Calculated properties

formula & symmetry & case & theory & result \\
\hline
CuH2Ti2 & I4/mmm, #139 & Cu-site Ni, sublattice concentration 1/5 & PBEsol & substitution energy -0.44 eV \\
orthorhombic-I HfO2(010) surface & - & 10.0 Å thick film & PBEsol & ionization energy 7.16 eV \\
AgAl12Cu3 & Fmmm, #69 & Cu-site Fe (next to 4 Ag and 8 Al), sublattice concentration 1/6 & MS1 & density of states within about 0.4 eV of the Fermi level 0.316 states/eV per atom \\
Br4HgPb2(001) surface & C2/m, #12 & 21.7 Å thick film & PBEsol & surface energy 0.16 J/m2 \\